First-principles data

Q: What does HSE give for tetragonal LaCuOSe (lanthanum copper oxyselenide) (P4/nmm)?
A: The theoretical band gap is 2.7 eV.
Measurements on it find a band gap of 2.8 eV (ZrCuSiAs type).